Calculated properties

* Mg6Pt intermetallic (space group Cmcm): r²SCAN electronic density of states at the Fermi level N(E_F) 0.36 per eV per atom
* Ag5Cu3P4O16 (space group C2/c): r²SCAN+U total magnetic moment per atom 0.00 μB per atom
* Ca2PdAg3 (space group Cm): r²SCAN main component V_zz of the EFG tensor at Pd -5.34 ×10²¹ V/m², η_Q(Pd) 0.92, absolute value of eQV_zz/h at the palladium nucleus 85.1 MHz, max. NQR freq. (Pd) 22.8 MHz
* Sr2In3Sn (space group Cm): r²SCAN average volume per atom 30.3 Å3/atom
* Sr4RhAg2 intermetallic (space group C2/m): r²SCAN (remark: metallic, and in good metals electrons carry most of the heat) Pugh's ductility index (B/G) 2.24, speed of sound (longitudinal) 3.00 km s⁻¹, transverse acoustic velocity 1.59 km s⁻¹, mean sound speed 1.78 km s⁻¹, characteristic Debye temperature Θ 164 K, κ_min 0.33 W m-1 K-1
* La2Pd3Ga5 intermetallic (space group Ibam): r²SCAN ρλ product along the least favorable axis 29.4 ×10⁻¹⁶ Ω m²
* CuAu14Sb (copper gold antimonide) (space group Amm2): r²SCAN average volume per atom 17.6 Å3/atom
* CoMnTe6 (cobalt manganese telluride) (space group R-3): r²SCAN largest sphere-integrated spin magnetisation 4.12 μ_B